Simulation summary

The point defect Br(S) (4-fold site) in Rh3S8 (R-3, rhombohedral) (site fraction 1/24) was studied in HSE06 (remark: doubtful: it includes the strain energy of another functional's geometry), where its substitutional energy equals 1.08 eV.

The point defect As(Te) (site 2 of 2) in Ge7S3Se2Te2 (P1, triclinic) (site fraction 1/4) was studied in HSE06 (remark: doubtful: it relaxed to a cell whose proportions differ from the given one's by over 8%), where its substitutional energy equals 0.49 eV.

The point defect Cl(S) (next to 3 Sn) in HfSn3S2Se6 (Pm, monoclinic) (site fraction 1/8) was studied in SOGGA (remark: doubtful: it includes the strain energy of another functional's geometry), where its substitutional energy equals -0.99 eV.

The point defect Pb(Al) in ZrNiCuAl (F-43m, cubic) (site fraction 1/8) was studied in TM (remark: doubtful: it includes the strain energy of another functional's geometry), where its substitutional energy equals 1.18 eV.

The point defect Sn(In) in ordered ZnIn1.5Al0.5O4 (R-3m, rhombohedral) (site fraction 1/6) was studied in r2SCAN+rVV10 (remark: doubtful: it includes the strain energy of another functional's geometry), where its substitutional energy equals 1.18 eV.

Within r2SCAN, the point defect Ga(Al) (next to 6 Al and 4 Ni) in CaNi5Al7 (C2, monoclinic) (site fraction 1/14) is found to have a substitutional energy of 0.15 eV.

The point defect Ni(Si) in CaRhSi (P4/nmm, tetragonal) (site fraction 1/8) was studied in r2SCAN+rVV10, where its substitutional energy equals 2.00 eV.

P substituting for B in Mg2B (C2/m) (1 in 18) was studied in r2SCAN, where its substitutional energy equals 0.07 eV.

Within r2SCAN-L, Sn substituting for Sb (site 3 of 3) in La2Ir3AgSb4 (C222) (1 in 12) (remark: doubtful: it includes the strain energy of another functional's geometry) is found to have a substitutional energy of 0.26 eV.

The point defect Pb(Ge) in BaSrGeSe4 (P21/m, monoclinic) (site fraction 1/4) was studied in r2SCAN+rVV10 (remark: doubtful: it includes the strain energy of another functional's geometry), where its substitutional energy equals 1.20 eV.

Within MACE-MPA-0 (machine-learned potential), Al substituting for Ge in BaRh3Ge2 (P6/mmm) (1 in 12) is found to have a substitutional energy of -0.21 eV.

Cl substituting for S (site 3 of 3) in WMoS3Se (Pmc21) (1 in 12) was studied in rVV10, where its substitutional energy equals 1.09 eV.

The point defect Ge(In) in AuCu4In (F-43m, cubic) (site fraction 1/4) was studied in PET-OMAD-S (machine-learned potential), where its substitutional energy equals 0.56 eV.

Within MACE-MPA-0+D3(BJ) (machine-learned potential), the point defect Ta(Ga) in GaS (R-3m, rhombohedral) (site fraction 1/14) is found to have a substitutional energy of 1.43 eV.

Within PBEsol, the point defect Si(P) (8-fold site) in WP2 (C2/m, monoclinic) (site fraction 1/24) is found to have a substitutional energy of 0.20 eV.

The point defect Au(Lu) in LuVO4 (C2/c, monoclinic) (site fraction 1/4) was studied in PBEsol, where its substitutional energy equals 11.33 eV.

Within PET-MAD-S 1.6 (machine-learned potential), the point defect Te(As) (site 2 of 2) in Ga3As2Sb (P31m, trigonal) (site fraction 1/12) is found to have a substitutional energy of 0.22 eV.

Within OFR2, the point defect Ge(As) (next to 6 Zr) in ordered Hf0.25Zr0.75Sb0.5As0.5 (P3m1, trigonal) (site fraction 1/8) (remark: doubtful: it includes the strain energy of another functional's geometry) is found to have a substitutional energy of 0.88 eV.

Within PBEsol, V substituting for Ti (site 4 of 4) in Ti4O7 (P-1) (1 in 16) (remark: doubtful) is found to have a substitutional energy of 1.58 eV.

Au substituting for Rh (next to 12 Nb and 2 Rh) in Nb13Rh3 (Amm2) (1 in 6) was studied in PET-MAD-S 1.6 (machine-learned potential), where its substitutional energy equals 0.66 eV.

Within r2SCAN, the point defect Ti(Hf) (site 2 of 2) in BaHf3N4 (P63/mmc, hexagonal) (site fraction 1/18) is found to have a substitutional energy of 0.60 eV.

Within r2SCAN, Ir substituting for Sc in 2H-ScCuO2 (P63/mmc) (1 in 8) is found to have a substitutional energy of 8.35 eV.

Within HSE06, the point defect Sb(S) (3-fold site) in LaCuS2 (P21/c, monoclinic) (site fraction 1/16) (remark: doubtful: it includes the strain energy of another functional's geometry) is found to have a substitutional energy of 3.02 eV.

Within PBEsol, the point defect Al(Si) in Pt5AgSi (P4/mmm, tetragonal) (site fraction 1/4) is found to have a substitutional energy of 0.49 eV.